Simulation summary

We ran PBEsol on CdHg3S4 in R3m (+2.4% uniaxial strain along [11-20]) and found that its average volume per atom is 25.5 Å³/atom.
We ran r2SCAN on YZnSn$_{2}$ in P4/nmm, tetragonal (+2.4% uniaxial strain along [100]) and found that its average volume per atom is 23.5 Å³/atom.
We ran PET-OMat-S (machine-learned potential) on Fe$_{2}$Co$_{3}$Pt in P$\bar{3}$m1, trigonal (-1.2% uniaxial strain along [0001]) and found that its average volume per atom is 12.1 Å³/atom.
We ran EAM (force field) on Ti$_{2}$WAl$_{2}$ in C2/m, monoclinic (-2.4% biaxial strain in the (001) plane) (remark: doubtful: it relaxed to a cell whose proportions differ from the given one's by over 8%) and found that its average volume per atom is 17.1 Å³/atom.